{"compound": "uncovered (110) face of tungsten", "system": "surface W atom (bonded to H and 10 W, and to B of the adsorbate; 0.1 Å above the adsorbate-free surface's top heavy atom; one of 2 alike) beside intact adsorbed B2H6, adsorbate coverage of 0.88 per nm²", "method": "r2SCAN+rVV10", "remark": "partly dissociated, with a bond stretched by over 18%; at best metastable, as a reacted form is lower", "d(W–H) [Å]": 1.79, "minimum W–W bond length [Å]": 2.72, "max. W-W bond distance [Å]": 3.18, "r(W_surf–B_ads) [Å]": 2.32}